We ran DFT (r2SCAN) on neutral antisite Sc on the Zn sublattice (site 3 of 3) in Sc4AgZn5 in P4/mmm, no. 123 (40-atom supercell, elemental reference states) and found that its formation energy is 1.88 eV. When CaMn4Ge6 in I-42m is calculated with DFT (r2SCAN) (remark: doubtful), the volume is 16.8 A^3/atom.